DFT results

PET-MAD-S 1.6 (machine-learned potential) run on InBNP [R3m] finished: elastic stiffness coefficient c44 = 29.58 GPa
PET-MAD-S 1.6 (machine-learned potential) run on Al3As2Sb [P3m1] finished: elastic stiffness coefficient c44 = 31.49 GPa, isotropic Poisson ratio (VRH) = 0.262, Vickers hardness (empirical model) = 5.214 GPa, longitudinal wave velocity of the polycrystalline aggregate = 5.238 km/s, transverse acoustic velocity vT in polycrystalline form = 2.977 km/s, θD from elastic constants = 336.8 K
GGA-PBEsol run on AgAuGa2O4 (silver gold gallium oxide) [P-6m2] finished: elastic stiffness coefficient c44 = 21.04 GPa
PET-OMAD-S (machine-learned potential) run on PbZnSSe [R3m] (remark: doubtful: the cell is unstable against strain in DFT) finished: elastic stiffness coefficient c44 = 27.16 GPa, isotropic Poisson ratio (VRH) = 0.363, longitudinal wave velocity of the polycrystalline aggregate = 3.535 km/s, transverse acoustic velocity vT in polycrystalline form = 1.637 km/s, θD from elastic constants = 197.3 K
PET-OMat-S (machine-learned potential) run on YGaN2 (yttrium gallium nitride) [P4/mmm], in the YInN2 lattice finished: elastic stiffness coefficient c44 = 95.74 GPa
MACE-MPA-0 (machine-learned potential) run on LiBiO3 [R-3c] finished: elastic stiffness coefficient c44 = 55.84 GPa, isotropic Poisson ratio (VRH) = 0.292, longitudinal wave velocity of the polycrystalline aggregate = 4.955 km/s, transverse acoustic velocity vT in polycrystalline form = 2.685 km/s, θD from elastic constants = 384.3 K
PET-OMAD-S+D3(BJ) (machine-learned potential) run on CdCl2 (cadmium chloride) [R-3m] finished: elastic stiffness coefficient c44 = 8.07 GPa, isotropic Poisson ratio (VRH) = 0.297
rigid-ion Morse (force field) run on SrAl2SnO6 (strontium aluminum tin oxide) [P4/mmm] finished: elastic stiffness coefficient c44 = 109.4 GPa
SevenNet-l3i5 (machine-learned potential) run on CsLaBi2O7 (cesium lanthanum bismuth oxide) [P4/mmm] finished: elastic stiffness coefficient c44 = 11.72 GPa, isotropic Poisson ratio (VRH) = 0.306, longitudinal wave velocity of the polycrystalline aggregate = 3.711 km/s, transverse acoustic velocity vT in polycrystalline form = 1.961 km/s, θD from elastic constants = 248.4 K
MACE-MPA-0 (machine-learned potential) run on HfTiSi2O8 [I-4m2] finished: elastic stiffness coefficient c44 = 92.73 GPa
MACE-MPA-0 (machine-learned potential) run on Hg7S2Se5 [R3m] finished: elastic stiffness coefficient c44 = 11.25 GPa, isotropic Poisson ratio (VRH) = 0.354, longitudinal wave velocity of the polycrystalline aggregate = 2.823 km/s, transverse acoustic velocity vT in polycrystalline form = 1.342 km/s, θD from elastic constants = 144.7 K
rigid-ion Morse (force field) run on CaZnO2 [P3m1] finished: elastic stiffness coefficient c44 = 1.85 GPa, isotropic Poisson ratio (VRH) = 0.453, longitudinal wave velocity of the polycrystalline aggregate = 5.221 km/s, transverse acoustic velocity vT in polycrystalline form = 1.533 km/s, θD from elastic constants = 211.1 K
PET-MAD-S 1.6 (machine-learned potential) run on Ca2Y2CSb2 [P-6m2] finished: elastic stiffness coefficient c44 = 33.87 GPa
MACE-MPA-0 (machine-learned potential) run on FeCoPt [P3m1] finished: elastic stiffness coefficient c44 = 64.88 GPa, isotropic Poisson ratio (VRH) = 0.324, longitudinal wave velocity of the polycrystalline aggregate = 4.737 km/s, transverse acoustic velocity vT in polycrystalline form = 2.419 km/s, θD from elastic constants = 341.1 K
MACE-MPA-0+D3(BJ) (machine-learned potential) run on Mg3H4O5 [P-3m1] finished: elastic stiffness coefficient c44 = 23.30 GPa, isotropic Poisson ratio (VRH) = 0.246
PET-MAD-S 1.6+D3(BJ) (machine-learned potential) run on AlBNP [P3m1] finished: elastic stiffness coefficient c44 = 85.88 GPa, isotropic Poisson ratio (VRH) = 0.206, longitudinal wave velocity of the polycrystalline aggregate = 10.36 km/s, transverse acoustic velocity vT in polycrystalline form = 6.301 km/s, θD from elastic constants = 922.2 K
MACE-MPA-0 (machine-learned potential) run on Pb2TaSnO6 (lead tantalum tin oxide) [P4/mmm] finished: elastic stiffness coefficient c44 = 18.59 GPa, isotropic Poisson ratio (VRH) = 0.335, longitudinal wave velocity of the polycrystalline aggregate = 4.150 km/s, transverse acoustic velocity vT in polycrystalline form = 2.068 km/s, θD from elastic constants = 285.5 K
GFN1-xTB (tight binding) run on ordered Ga0.5Al0.5As [P3m1] finished: elastic stiffness coefficient c44 = 23.84 GPa, isotropic Poisson ratio (VRH) = 0.293, Vickers hardness (empirical model) = 4.442 GPa, longitudinal wave velocity of the polycrystalline aggregate = 4.735 km/s, transverse acoustic velocity vT in polycrystalline form = 2.560 km/s, θD from elastic constants = 300.0 K
PET-OMat-S (machine-learned potential) run on Hg3S2Se [P3m1], at 3 GPa finished: elastic stiffness coefficient c44 = 12.77 GPa, isotropic Poisson ratio (VRH) = 0.382, longitudinal wave velocity of the polycrystalline aggregate = 3.239 km/s, transverse acoustic velocity vT in polycrystalline form = 1.414 km/s, θD from elastic constants = 159.1 K
PET-OMat-S (machine-learned potential) run on Mn3Fe3Ni4 [P4/mmm] finished: elastic stiffness coefficient c44 = 128.1 GPa
SevenNet-l3i5 (machine-learned potential) run on AlNbO4 [I-4m2] finished: elastic stiffness coefficient c44 = 48.39 GPa, isotropic Poisson ratio (VRH) = 0.348, longitudinal wave velocity of the polycrystalline aggregate = 7.606 km/s, transverse acoustic velocity vT in polycrystalline form = 3.673 km/s, θD from elastic constants = 538.2 K
BLYP run on BaSrBiCl (barium strontium bismuth chloride) [P4/mmm] (remark: doubtful) finished: elastic stiffness coefficient c44 = 9.64 GPa, isotropic Poisson ratio (VRH) = 0.239, longitudinal wave velocity of the polycrystalline aggregate = 2.990 km/s, transverse acoustic velocity vT in polycrystalline form = 1.750 km/s, θD from elastic constants = 167.1 K
r2SCAN meta-GGA run on half-Heusler TaFeSb [F-43m] finished: elastic stiffness coefficient c44 = 82.64 GPa, isotropic Poisson ratio (VRH) = 0.280, longitudinal wave velocity of the polycrystalline aggregate = 5.284 km/s, transverse acoustic velocity vT in polycrystalline form = 2.921 km/s, θD from elastic constants = 374.9 K
SevenNet-l3i5 (machine-learned potential) run on IrCoAl2 [P4/mmm] finished: elastic stiffness coefficient c44 = 106.8 GPa, isotropic Poisson ratio (VRH) = 0.325, longitudinal wave velocity of the polycrystalline aggregate = 5.706 km/s, transverse acoustic velocity vT in polycrystalline form = 2.904 km/s, θD from elastic constants = 417.2 K